DFT results

compound & space group & theory & result \\
\hline
AgBi5S8 & F-43m, No. 216 & r2SCAN+rVV10 & bulk modulus 58 GPa \\
α-GaGeTe & - & HSE06 & theoretical Eg 0.8 eV \\